Within PBEsol+DMFT, the (110) facet of titanium tantalum telluride TiTa₂Te₄ (space group C2/m, #12) (6.9 Å slab) is found to have a maximum long-time d-shell magnetic moment in the paramagnetic phase of 0.991 μ_B, a largest instantaneous d-shell moment m_inst of 1.829 μ_B and a m*/m_band of 1.652.
Within vdW-DF3-opt2, double perovskite Ca₂AlNbO₆ (010) (10.8 Å slab) is found to have an ionization energy of 6.15 eV.